{"formula": "GB diffusion of S in fcc Ir, Σ9 (114)[1-10] symmetric tilt boundary", "xc": "r2SCAN", "remark": "this method missed its lab check", "Ea along [1-10], with any defect formation energy included [eV]": 0.93, "Ea along [22-1], with any defect formation energy included [eV]": 2.98, "activation energy in the easiest direction minus the bulk value [eV]": -1.79, "difference between grain-boundary and bulk activation energies plus segregation energy (lowest-barrier direction) [eV]": -3.50}
{"formula": "cobalt diffusion in bulk face-centered cubic rhodium", "xc": "PBEsol", "remark": "the same calculation in r2SCAN missed its lab check", "Ea (diffusion, incl. any defect formation) [eV]": 3.79}